Relaxed structures from a DFT study of CH on S's site in free-standing monolayer 1T-ZrS2

They can include metastable forms and reference structures, such as a clean host or a free molecule. Learned potentials proposed many of the starting structures, and made any amorphous part.

A slab (CHS71Zr36, charge -1), relaxed in HSE06:
109
Lattice="22.0655 0 0 -11.0328 19.1093 0 0 0 19" pbc="T T F"
S 1.866 1.036 7.74
S 20.191 1.041 7.743
S -0.008 4.283 7.74
S 5.526 1.047 7.801
S 16.532 1.047 7.801
S 9.194 1.052 7.831
S 12.864 1.052 7.831
S 3.679 4.247 7.771
S 7.363 4.244 7.803
S 11.029 4.238 7.82
S 14.696 4.243 7.801
S 18.385 4.243 7.773
S -1.839 7.447 7.8
S 1.832 7.447 7.801
S 5.518 7.439 7.803
S 9.191 7.43 7.807
S 12.866 7.43 7.806
S 16.54 7.438 7.8
S -3.676 10.621 7.829
S -0.003 10.622 7.839
S 3.669 10.621 7.832
S 7.346 10.618 7.82
S 11.028 10.612 7.806
S 14.711 10.617 7.817
S -5.512 13.8 7.829
S -1.84 13.8 7.846
S 1.833 13.8 7.846
S 5.504 13.799 7.831
S 9.184 13.791 7.801
S 12.873 13.79 7.8
S -7.342 16.978 7.8
S -3.674 16.98 7.839
S -0.003 16.981 7.846
S 3.668 16.98 7.839
S 7.334 16.979 7.801
S 11.029 16.986 7.773
Zr 3.652 0.011 9.221
Zr 18.408 0.012 9.222
Zr 5.464 3.188 9.198
Zr 16.589 3.19 9.194
Zr -0.003 6.342 9.221
Zr 3.654 6.323 9.198
Zr 18.403 6.324 9.195
Zr 7.341 6.362 9.232
Zr 11.029 6.364 9.239
Zr 14.718 6.362 9.23
Zr 9.187 9.555 9.24
Zr 12.871 9.554 9.237
Zr 11.03 12.749 9.23
Zr 9.218 15.957 9.194
Zr 12.84 15.96 9.195
Zr 7.341 0.005 9.27
Zr 11.03 0.002 9.274
Zr 14.718 0.006 9.27
Zr -0.005 0.144 9.27
Zr -1.717 3.108 9.269
Zr 1.707 3.109 9.253
Zr 9.176 3.181 9.255
Zr 12.878 3.18 9.255
Zr -1.844 9.539 9.269
Zr 1.837 9.54 9.27
Zr 5.504 9.541 9.255
Zr 16.553 9.543 9.252
Zr -3.685 12.735 9.273
Zr -0.004 12.732 9.28
Zr 3.678 12.736 9.274
Zr 7.355 12.747 9.256
Zr 14.702 12.749 9.252
Zr -5.532 15.928 9.269
Zr -1.847 15.925 9.279
Zr 1.839 15.925 9.28
Zr 5.525 15.928 9.27
C -0.001 2.123 10.157
S 3.655 2.12 10.655
S 7.334 2.136 10.672
S 11.03 2.13 10.692
S 14.725 2.136 10.671
S 18.399 2.119 10.66
S -1.834 5.296 10.658
S 1.825 5.29 10.655
S 5.5 5.299 10.655
S 9.186 5.313 10.677
S 12.873 5.313 10.676
S 16.558 5.298 10.653
S -3.686 8.468 10.67
S -0.004 8.476 10.683
S 3.678 8.469 10.673
S 7.355 8.483 10.677
S 11.03 8.491 10.672
S 14.704 8.484 10.674
S -5.529 11.671 10.69
S -1.847 11.67 10.706
S 1.838 11.67 10.707
S 5.521 11.672 10.693
S 9.199 11.677 10.676
S 12.86 11.677 10.674
S -7.381 14.868 10.67
S -3.688 14.86 10.705
S -0.004 14.861 10.712
S 3.68 14.86 10.707
S 7.374 14.869 10.672
S 11.029 14.875 10.653
S -9.202 18.058 10.658
S -5.533 18.052 10.683
S -1.846 18.051 10.706
S 1.838 18.051 10.706
S 5.525 18.053 10.684
S 9.196 18.059 10.661
H -0.011 2.121 11.26

A slab (CHS71Zr36, charge +2, net moment 1 μB), relaxed in rev-vdW-DF2:
109
Lattice="21.9866 0 0 -10.9933 19.041 0 0 0 19" pbc="T T F"
S 1.92 0.89 7.918
S -0.105 4.402 7.918
S 5.535 1.032 8.004
S 3.564 4.18 7.952
S 7.297 4.212 8.027
S 18.216 4.319 8.027
S 5.458 7.395 8.027
S -1.892 7.481 8.036
S 1.822 7.461 8.007
S -7.298 16.847 8.03
S 11.013 16.806 8.023
S 9.182 1.057 8.063
S 12.864 1.076 8.097
S 10.984 4.227 8.079
S 14.652 4.246 8.116
S 9.139 7.396 8.056
S 12.801 7.404 8.087
S 16.427 7.446 8.06
S -3.685 10.604 8.058
S 0.011 10.618 8.054
S 3.666 10.606 8.064
S 7.314 10.579 8.074
S 10.977 10.563 8.082
S 14.634 10.568 8.066
S -5.488 13.73 8.054
S 9.165 13.748 8.104
S 12.826 13.686 8.052
S -1.81 13.771 8.058
S 1.861 13.785 8.078
S 5.523 13.786 8.091
S -3.629 16.925 8.05
S 0.038 16.944 8.078
S 3.712 16.961 8.106
S 16.612 1.061 8.193
S 7.385 17.043 8.188
S 20.45 1.233 8.446
Zr 1.613 3.052 9.292
Zr 5.411 3.161 9.428
Zr 3.606 6.288 9.43
Zr 0.006 6.431 9.427
Zr -7.257 19.013 9.424
Zr 7.352 0.004 9.517
Zr 11.005 0.014 9.534
Zr 14.673 0.034 9.547
Zr 9.126 3.174 9.515
Zr -1.955 3.531 9.499
Zr 7.277 6.324 9.469
Zr 10.953 6.342 9.526
Zr -3.745 6.494 9.502
Zr 1.842 9.547 9.521
Zr 5.473 9.5 9.512
Zr 9.13 9.498 9.521
Zr 12.795 9.509 9.547
Zr -5.522 9.566 9.529
Zr -1.824 9.579 9.492
Zr -7.308 12.658 9.524
Zr -3.64 12.714 9.504
Zr 0.022 12.724 9.516
Zr 3.677 12.706 9.532
Zr 7.33 12.676 9.545
Zr -9.079 15.733 9.493
Zr -5.448 15.854 9.485
Zr -1.801 15.881 9.515
Zr 1.863 15.892 9.546
Zr 5.528 15.874 9.543
Zr -10.748 18.766 9.505
Zr 12.804 3.193 9.555
Zr 16.462 3.215 9.603
Zr 14.614 6.364 9.565
Zr 10.98 12.657 9.553
Zr 9.178 15.833 9.59
Zr 18.327 0.01 9.788
C -0.403 1.889 9.819
H -0.833 1.647 10.82
S 3.5 2.119 10.821
S 1.748 5.153 10.823
S 7.257 2.131 10.928
S 5.421 5.251 10.899
S 3.638 8.403 10.929
S -0.006 8.495 10.944
S -5.477 17.971 10.939
S 10.964 2.129 10.983
S 14.647 2.139 11.02
S 18.369 2.258 11.033
S 9.104 5.286 10.957
S 12.789 5.304 11.004
S 16.483 5.364 11.002
S -1.839 5.454 10.998
S 7.293 8.425 10.955
S -3.67 8.528 10.98
S 10.961 8.452 10.987
S 14.647 8.489 10.996
S 5.491 11.615 10.978
S 9.151 11.609 10.995
S 12.835 11.626 10.99
S -5.48 11.655 10.985
S -1.819 11.668 10.968
S 1.843 11.654 10.978
S -7.282 14.783 10.973
S -3.638 14.817 10.966
S 0.021 14.829 10.981
S 3.694 14.829 10.993
S 7.341 14.796 11.01
S 11.048 14.775 10.991
S -9.022 17.9 10.998
S -1.819 17.993 10.976
S 1.857 18.008 10.995
S 9.3 17.955 11.032
S 5.502 17.991 11.082

A slab (CHS71Zr36, charge +1), relaxed in rev-vdW-DF2:
109
Lattice="21.9866 0 0 -10.9933 19.041 0 0 0 19" pbc="T T F"
S 1.925 0.886 7.91
S -0.1 4.397 7.907
S 5.542 1.034 8.014
S 3.576 4.18 7.961
S 18.209 4.316 8.026
S -1.893 7.472 8.035
S 1.835 7.457 8.012
S -7.302 16.839 8.04
S 11.011 16.786 8.033
S 9.186 1.059 8.08
S 12.867 1.076 8.109
S 7.302 4.213 8.055
S 10.985 4.228 8.106
S 14.651 4.245 8.135
S 5.467 7.391 8.055
S 9.142 7.395 8.092
S 12.801 7.402 8.12
S 16.423 7.44 8.077
S -3.689 10.597 8.063
S 0.019 10.612 8.055
S 3.678 10.6 8.081
S 7.321 10.574 8.108
S 10.978 10.56 8.122
S 14.629 10.563 8.092
S -5.494 13.722 8.065
S 9.17 13.74 8.139
S 12.822 13.679 8.081
S -1.807 13.767 8.058
S 1.869 13.778 8.084
S 5.534 13.779 8.111
S -3.627 16.925 8.056
S 0.041 16.944 8.084
S 3.72 16.957 8.113
S 16.617 1.058 8.202
S 7.394 17.035 8.204
S 20.447 1.226 8.441
Zr 1.618 3.051 9.283
Zr 5.413 3.156 9.449
Zr 3.609 6.284 9.448
Zr 0.011 6.43 9.417
Zr -7.253 19.009 9.423
Zr 7.355 -0.001 9.529
Zr 11.005 0.009 9.545
Zr 9.127 3.169 9.54
Zr -1.953 3.53 9.481
Zr 7.28 6.319 9.505
Zr -3.743 6.494 9.508
Zr 1.845 9.544 9.528
Zr 5.476 9.495 9.541
Zr -5.52 9.563 9.545
Zr -1.82 9.577 9.484
Zr -7.305 12.653 9.547
Zr -3.636 12.711 9.504
Zr 0.024 12.72 9.515
Zr 3.679 12.7 9.546
Zr -9.075 15.727 9.515
Zr -5.443 15.85 9.487
Zr -1.798 15.876 9.515
Zr 1.865 15.887 9.548
Zr -10.745 18.761 9.488
Zr 14.673 0.029 9.552
Zr 12.805 3.189 9.574
Zr 16.462 3.211 9.614
Zr 10.954 6.338 9.558
Zr 14.614 6.36 9.592
Zr 9.133 9.492 9.559
Zr 12.795 9.504 9.583
Zr 7.333 12.67 9.576
Zr 10.982 12.651 9.595
Zr 9.18 15.828 9.618
Zr 5.529 15.867 9.554
Zr 18.325 0.003 9.798
C -0.4 1.886 9.806
H -0.829 1.641 10.808
S 3.493 2.111 10.825
S 1.74 5.144 10.822
S 7.256 2.121 10.946
S 5.417 5.244 10.922
S 3.632 8.397 10.946
S -0.006 8.485 10.939
S -5.479 17.967 10.942
S 10.969 2.119 11.001
S 14.654 2.131 11.031
S 18.381 2.257 11.033
S 9.107 5.278 10.987
S 12.795 5.295 11.029
S -1.829 5.44 10.992
S 16.495 5.356 11.014
S 7.292 8.422 10.988
S 10.965 8.446 11.022
S -3.658 8.521 10.985
S 14.658 8.485 11.02
S 5.486 11.613 11.002
S 9.151 11.607 11.032
S 12.845 11.624 11.021
S -5.469 11.652 10.997
S -1.815 11.66 10.964
S 1.841 11.65 10.983
S -7.274 14.786 10.989
S -3.634 14.812 10.966
S 0.024 14.823 10.98
S 3.695 14.828 11.001
S 7.339 14.799 11.034
S 11.052 14.78 11.019
S -9.028 17.912 10.999
S -1.815 17.985 10.983
S 1.863 18.001 11
S 9.31 17.965 11.039
S 5.506 17.99 11.093

A slab (CHS71Zr36, net moment 1 μB), relaxed in r2SCAN+rVV10:
109
Lattice="22.0701 0 0 -11.035 19.1132 0 0 0 19" pbc="T T F"
S 1.881 1.032 7.72
S -0.005 4.3 7.72
S 20.2 1.044 7.755
S 5.536 1.067 7.848
S 3.662 4.238 7.839
S 18.369 4.274 7.802
S 1.853 7.447 7.848
S -1.854 7.456 7.835
S -7.345 16.965 7.835
S 11.047 16.957 7.803
S 9.197 1.065 7.883
S 12.873 1.066 7.882
S 16.547 1.067 7.851
S 7.343 4.247 7.884
S 11.029 4.247 7.891
S 14.709 4.252 7.871
S 5.51 7.422 7.884
S 9.186 7.427 7.898
S 12.864 7.431 7.89
S 16.535 7.444 7.869
S -3.686 10.623 7.88
S 0.001 10.625 7.876
S 3.682 10.618 7.883
S 7.354 10.614 7.892
S 11.028 10.61 7.891
S 14.707 10.615 7.889
S -5.517 13.795 7.88
S -1.84 13.804 7.884
S 1.842 13.805 7.884
S 5.521 13.801 7.882
S 9.197 13.797 7.872
S 12.875 13.783 7.869
S -3.673 16.987 7.875
S 0.003 16.992 7.884
S 3.681 16.991 7.877
S 7.358 16.982 7.852
Zr 0.017 0.052 9.18
Zr 1.718 3.116 9.217
Zr -1.784 3.174 9.18
Zr -0.005 6.367 9.236
Zr -7.363 19.111 9.237
Zr 7.351 -0.001 9.316
Zr 11.033 0.002 9.323
Zr 14.716 0.005 9.312
Zr 18.397 0.003 9.269
Zr 5.478 3.176 9.304
Zr 9.18 3.183 9.327
Zr 12.873 3.188 9.327
Zr 16.568 3.194 9.283
Zr 3.65 6.341 9.304
Zr -3.67 6.36 9.273
Zr 7.34 6.362 9.333
Zr 11.029 6.368 9.335
Zr 14.716 6.373 9.318
Zr 5.508 9.544 9.328
Zr -5.517 9.553 9.324
Zr -1.842 9.556 9.31
Zr 1.835 9.552 9.317
Zr 9.19 9.552 9.335
Zr 12.872 9.555 9.329
Zr -7.359 12.744 9.324
Zr -3.681 12.741 9.326
Zr 0 12.742 9.321
Zr 3.679 12.74 9.324
Zr 7.358 12.74 9.327
Zr 11.038 12.743 9.318
Zr -9.201 15.94 9.273
Zr -5.52 15.926 9.31
Zr -1.84 15.928 9.32
Zr 1.841 15.929 9.321
Zr 5.523 15.928 9.313
Zr 9.21 15.936 9.284
C -0.017 2.114 10.189
S 3.595 2.114 10.686
S 14.74 2.132 10.745
S 18.466 2.142 10.681
S 1.789 5.243 10.686
S -1.82 5.271 10.679
S 16.572 5.303 10.735
S -3.673 8.477 10.742
S -0.006 8.465 10.727
S -7.369 14.88 10.742
S 7.377 14.884 10.745
S 11.039 14.886 10.736
S -9.219 18.087 10.679
S -5.546 18.062 10.727
S 5.543 18.066 10.735
S 9.249 18.107 10.682
S 7.331 2.122 10.752
S 11.034 2.125 10.763
S 5.485 5.29 10.755
S 9.184 5.302 10.771
S 12.878 5.307 10.765
S 3.664 8.473 10.752
S 7.345 8.488 10.771
S 11.031 8.492 10.774
S 14.714 8.49 10.766
S -5.519 11.679 10.765
S -1.838 11.675 10.759
S 1.839 11.676 10.76
S 5.518 11.679 10.764
S 9.196 11.685 10.766
S 12.87 11.684 10.766
S -3.683 14.87 10.759
S 0.003 14.868 10.761
S 3.688 14.871 10.758
S -1.843 18.054 10.759
S 1.849 18.058 10.758
H -0.148 2.034 11.28

A slab (CHS71Zr36, net moment 1 μB), relaxed in rev-vdW-DF2:
109
Lattice="21.9866 0 0 -10.9933 19.041 0 0 0 19" pbc="T T F"
S 1.86 1.038 7.711
S 20.124 1.04 7.718
S 3.656 4.226 7.746
S -0.004 4.264 7.713
S 5.505 1.047 7.767
S 9.159 1.05 7.786
S 16.481 1.048 7.772
S 12.824 1.05 7.787
S 7.33 4.228 7.764
S 10.992 4.223 7.774
S 14.654 4.229 7.768
S 18.328 4.227 7.75
S -1.832 7.417 7.769
S 1.827 7.416 7.767
S 5.494 7.407 7.764
S 9.157 7.403 7.764
S 12.825 7.404 7.765
S 16.487 7.409 7.769
S -3.661 10.581 7.79
S -0.003 10.58 7.796
S 3.657 10.58 7.786
S 7.321 10.582 7.775
S 10.992 10.579 7.766
S 14.663 10.582 7.779
S 12.828 13.748 7.769
S -5.493 13.753 7.79
S -1.834 13.751 7.798
S 1.829 13.752 7.796
S 5.49 13.755 7.787
S 9.157 13.751 7.769
S -7.318 16.919 7.769
S -3.664 16.922 7.796
S -0.002 16.922 7.796
S 3.661 16.924 7.796
S 7.317 16.923 7.773
S 10.993 16.934 7.752
Zr 3.644 0.01 9.207
Zr 7.318 0.004 9.249
Zr 10.991 0.003 9.244
Zr 18.339 0.01 9.215
Zr 1.712 3.104 9.246
Zr 5.451 3.175 9.192
Zr 9.146 3.172 9.229
Zr 12.832 3.172 9.233
Zr 16.526 3.177 9.196
Zr -0.001 6.324 9.208
Zr 3.644 6.307 9.193
Zr 7.318 6.34 9.212
Zr 10.992 6.343 9.213
Zr 14.666 6.341 9.216
Zr 18.338 6.308 9.195
Zr -5.492 9.51 9.236
Zr 1.83 9.509 9.249
Zr 5.488 9.509 9.229
Zr 9.157 9.521 9.214
Zr 12.826 9.521 9.215
Zr -7.336 12.703 9.236
Zr -3.67 12.69 9.249
Zr -0.002 12.689 9.249
Zr 3.666 12.69 9.244
Zr 7.331 12.701 9.233
Zr 10.993 12.705 9.217
Zr -1.838 15.868 9.249
Zr 1.834 15.868 9.249
Zr 9.181 15.898 9.199
Zr 12.801 15.902 9.197
Zr 14.664 0.005 9.25
Zr -0.002 0.126 9.252
Zr -1.726 3.109 9.252
Zr -1.836 9.509 9.252
Zr -5.508 15.87 9.252
Zr 5.504 15.871 9.25
C -0.004 2.114 10.176
S 3.645 2.113 10.666
S 7.314 2.128 10.674
S 10.99 2.122 10.686
S 14.669 2.128 10.677
S 18.338 2.116 10.673
S -1.824 5.276 10.67
S 1.82 5.272 10.667
S 5.484 5.282 10.662
S 9.156 5.293 10.672
S 12.824 5.294 10.674
S 16.496 5.284 10.666
S -3.67 8.443 10.678
S -0.001 8.448 10.686
S 3.667 8.443 10.674
S 7.33 8.456 10.672
S 10.99 8.461 10.668
S 14.651 8.456 10.676
S -5.505 11.631 10.691
S -1.836 11.632 10.701
S 1.834 11.632 10.699
S 5.501 11.63 10.686
S 9.165 11.633 10.674
S 12.817 11.633 10.676
S -7.348 14.814 10.679
S -3.669 14.808 10.701
S -0.001 14.809 10.701
S 3.666 14.807 10.699
S 7.345 14.813 10.678
S 10.992 14.819 10.667
S -9.168 17.997 10.67
S -5.51 17.99 10.686
S -1.835 17.986 10.699
S 1.831 17.986 10.699
S 5.505 17.988 10.688
S 9.17 17.998 10.673
H 0.014 2.121 11.289

A slab (CHS71Zr36, charge -1), relaxed in rev-vdW-DF2:
109
Lattice="21.9866 0 0 -10.9933 19.041 0 0 0 19" pbc="T T F"
S 1.861 1.042 7.712
S 20.126 1.042 7.714
S 3.657 4.227 7.737
S 18.331 4.227 7.738
S 0 4.265 7.715
S 10.994 16.933 7.736
S 5.508 1.044 7.764
S 9.164 1.049 7.79
S 12.824 1.049 7.79
S 16.479 1.044 7.765
S 7.338 4.23 7.76
S 10.994 4.224 7.776
S 14.65 4.23 7.76
S -1.825 7.422 7.765
S 1.826 7.423 7.765
S 5.5 7.413 7.761
S 9.162 7.405 7.763
S 12.826 7.405 7.763
S 16.487 7.413 7.761
S -3.657 10.585 7.791
S 0 10.585 7.802
S 3.658 10.585 7.791
S 7.323 10.582 7.776
S 10.994 10.578 7.763
S 14.665 10.582 7.776
S 9.156 13.745 7.76
S 12.831 13.745 7.76
S -5.487 13.755 7.791
S -1.83 13.753 7.806
S 1.83 13.753 7.806
S 5.488 13.755 7.791
S -7.31 16.923 7.764
S -3.659 16.922 7.801
S 0 16.923 7.806
S 3.659 16.922 7.801
S 7.311 16.923 7.764
Zr 3.64 0.014 9.205
Zr 18.346 0.014 9.206
Zr 5.451 3.178 9.175
Zr 9.149 3.171 9.231
Zr 12.838 3.171 9.231
Zr 16.535 3.179 9.176
Zr 0.001 6.321 9.207
Zr 3.647 6.305 9.176
Zr 7.319 6.341 9.209
Zr 10.994 6.343 9.214
Zr 14.669 6.341 9.209
Zr 18.341 6.305 9.176
Zr -5.489 9.511 9.232
Zr 5.489 9.512 9.232
Zr 9.158 9.522 9.214
Zr 12.829 9.523 9.214
Zr -7.333 12.706 9.231
Zr 7.334 12.706 9.231
Zr 10.993 12.707 9.209
Zr 9.188 15.905 9.175
Zr 12.799 15.904 9.175
Zr 7.319 0.007 9.253
Zr 10.994 0.005 9.252
Zr 14.669 0.007 9.253
Zr 0.001 0.139 9.257
Zr -1.712 3.105 9.261
Zr 1.713 3.105 9.259
Zr -1.833 9.508 9.254
Zr 1.834 9.508 9.254
Zr -3.668 12.692 9.253
Zr 0 12.689 9.26
Zr 3.669 12.692 9.253
Zr -5.508 15.873 9.253
Zr -1.836 15.87 9.259
Zr 1.837 15.87 9.259
Zr 5.509 15.873 9.253
C 0.001 2.115 10.175
S 3.654 2.116 10.664
S 7.312 2.133 10.67
S 10.994 2.126 10.688
S 14.675 2.133 10.671
S 18.333 2.116 10.665
S -1.827 5.28 10.665
S 1.827 5.28 10.664
S 5.485 5.282 10.652
S 9.157 5.297 10.671
S 12.83 5.297 10.671
S 16.502 5.282 10.653
S -3.671 8.44 10.671
S 0 8.448 10.687
S 3.671 8.44 10.671
S 7.334 8.455 10.672
S 10.994 8.463 10.667
S 14.654 8.455 10.672
S -5.506 11.631 10.689
S -1.836 11.632 10.707
S 1.836 11.632 10.707
S 5.506 11.631 10.689
S 9.17 11.636 10.671
S 12.817 11.636 10.671
S -7.352 14.816 10.67
S -3.67 14.809 10.706
S 0 14.81 10.71
S 3.671 14.809 10.706
S 7.353 14.815 10.671
S 10.994 14.824 10.652
S -9.167 17.993 10.663
S -5.51 17.991 10.686
S -1.834 17.989 10.705
S 1.835 17.989 10.706
S 5.51 17.991 10.686
S 9.167 17.992 10.663
H 0.003 2.118 11.288
